Computed values

the reaction SiF2* → SiF* + F* on Mo(110) precovered with 10.7 O per nm² (1.12 nm² cell) was studied in harmonic transition-state theory on r²SCAN+rVV10//rev-vdW-DF2 (remark: the same calculation in rev-vdW-DF2 missed its lab check on clean surfaces' barriers; the layer has a lower arrangement that the search missed; the layer rearranges into a higher form than its reference, and a lower one may exist; any barrier to entering the layer is left out), where its log10 γ (reaction probability per gas-phase collision with the surface, no blocking by the layer, 300 °C) equals 0.0.